Calculated properties

Li5NCl2 [R-3m]
functional: r2SCAN+rVV10
net moment: 0.00 μB per atom

LaPdTl [P-62m]
functional: r2SCAN meta-GGA
net moment: 0.00 μB per atom

CsIr2Bi2 [I4/mmm]
functional: r2SCAN meta-GGA
net moment: 0.00 μB per atom

Na2SrPb2Te4 [R-3m]
functional: r2SCAN meta-GGA
net moment: 0.00 μB per atom

LaThBeSi3 [C2221]
functional: r2SCAN+rVV10
net moment: 0.00 μB per atom

TlAgSe [Pnma]
functional: HSE06+D3
net moment: 0.00 μB per atom

Zr2TiSb [I-4]
functional: r2SCAN meta-GGA
net moment: 0.00 μB per atom

TaSe2S [P21/m]
functional: r2SCAN+rVV10
net moment: 0.00 μB per atom

Ti2NH3 [P-3m1]
functional: r2SCAN meta-GGA
net moment: 0.00 μB per atom

Li2AgGa [F-43m]
functional: r2SCAN meta-GGA
net moment: 0.00 μB per atom

RbInH4 [I41/a]
functional: DFT (PBEsol)
net moment: 0.00 μB per atom

TlAgTe2 [R-3m]
functional: DFT (PBE)
net moment: 0.00 μB per atom

Mg2NF [I41/amd]
functional: r2SCAN+rVV10
net moment: 0.00 μB per atom

SrHgS2 [R-3m]
functional: HSE06 hybrid DFT
net moment: 0.00 μB per atom

Sc2HfZr4Ir3 [P4/mbm]
functional: r2SCAN meta-GGA
net moment: 0.00 μB per atom

PbBi2O4 [I4/mmm]
functional: r2SCAN+rVV10
net moment: 0.00 μB per atom